Calculated properties

Formula & Space group & Theory & CIELAB lightness L* & Redness (a*) & CIELAB b* & CIELAB chroma \\
\hline
tetragonal SrCuAlGe2 & I-4m2 & r²SCAN & 75 & 0.00 & -7 & 7 \\